orthorhombic CeCl6Cs2In (space group Pmmn) / r2SCAN+U / nearest-neighbour Ce–Cl distance 2.73 angstrom / nearest-neighbour In–Cl distance 3.05 angstrom / nearest-neighbour Cs–Cl distance 3.53 angstrom
trigonal Cu2O9Sr3Ta (space group P-3m1) / r2SCAN meta-GGA / nearest-neighbour Cu–O distance 1.93 angstrom / nearest-neighbour Ta–O distance 1.96 angstrom / nearest-neighbour Sr–O distance 2.65 angstrom
monoclinic Cl6CuPd2 (space group C2/c) / r2SCAN+U+rVV10 / nearest-neighbour Cu–Cl distance 2.27 angstrom / nearest-neighbour Pd–Cl distance 2.30 angstrom
cubic CDyRh3 (space group Pm-3m) / r2SCAN meta-GGA / nearest-neighbour Rh–C distance 2.07 angstrom / nearest-neighbour Dy–Rh distance 2.93 angstrom
tetragonal MgMoRh6 (space group P4/mmm) / r2SCAN meta-GGA / nearest-neighbour Mo–Rh distance 2.67 angstrom / nearest-neighbour spacing d(Rh–Rh) 2.67 angstrom / nearest-neighbour Mg–Rh distance 2.72 angstrom
orthorhombic CuF6Li3 (space group Pna21) / r2SCAN meta-GGA / nearest-neighbour Li–F distance 1.86 angstrom / nearest-neighbour Cu–F distance 1.87 angstrom
monoclinic CsRbSe3V (space group C2/m) / r2SCAN+rVV10 / nearest-neighbour V–Se distance 2.27 angstrom / nearest-neighbour Rb–Se distance 3.42 angstrom / nearest-neighbour Cs–Se distance 3.58 angstrom
CaYPdAg (space group F-43m) / r2SCAN meta-GGA / nearest-neighbour Ca–Ag distance 3.08 angstrom / nearest-neighbour Ca–Pd distance 3.08 angstrom / nearest-neighbour Y–Pd distance 3.08 angstrom